DFT results

monoclinic Sb2STeSe (#10); HSE06+D3(BJ) (remark: doubtful: it includes the strain energy of another functional's geometry); alloy formation enthalpy from the R-3m parent compounds Sb2STe2 and Sb2SSe2 4.081 meV per atom